With RPBE//rev-vdW-DF2, we obtain for the reaction Zn(Me-amd)(C2H5)* → Zn(Me-amd)* + C2H5* on Ru(0001) (Me-amd: N,N'-dimethylacetamidinate) (remark: no saddle, as the path falls straight to the products; a reactant or product has no intact minimum) a barrier along the proposed path, relative to the gas-phase reactant of -0.27 eV.
With r²SCAN+rVV10//rev-vdW-DF2, we obtain for the loss of one I atom from adsorbed SiH3I to the Mo(111) surface, leaving SiH3* and I* (remark: the same calculation in rev-vdW-DF2 missed its lab check; it probably has a faster way to split; no saddle, as the path falls straight to the products; a reactant or product has no intact minimum) a barrier along the proposed path, relative to the gas-phase reactant of -2.62 eV.